Simulation summary

tetragonal rutile tin dioxide, antimony hopping between interstitial positions, path: the lowest for long-range travel along one line, charge +3 by r2SCAN (remark: a rival form or path lies close; not checked against measurements) → energy barrier to migration with the cell volume changed hydrostatically by -1.5% 1.454 eV, energy barrier to migration with the cell volume changed hydrostatically by +1.5% 1.541 eV, diffusion barrier at -2% equibiaxial strain in the (001) plane 1.173 eV, diffusion barrier at +2% equibiaxial strain in the (001) plane 1.824 eV, migration energy at -1% strain under uniaxial stress along [100], most favorable orientation 1.533 eV, migration energy at +1% strain under uniaxial stress along [100], most favorable orientation 1.598 eV